Task: estimate the r2SCAN with a full core hole result for an O atom (neighbours Zn at 1.89 Å (which has 4 O), Zn at 1.94 Å (4 O), Ga at 2.01 Å (5 O), In at 2.34 Å (6 O)) in amorphous InGaZnO4 (non-defective cell, melt-quench realization 2, spectrum broadened by 1 eV, photon energies calibrated using the experimental ZnO peak) (remark: such values missed their lab check; a learned potential made the glass).
Answer: E_onset (O K-edge, σ = 0.25 Mb) 532.43 eV, O K-edge absorption centroid position in the 528–548 eV window 538.81 eV, O K-edge XAS peak position (1st of 3 peaks) 534.0 eV, energy of the 2nd of 3 peaks in the O K-edge XANES 538.0 eV and O K-edge photoabsorption peak location (no. 3 of 3) 544.0 eV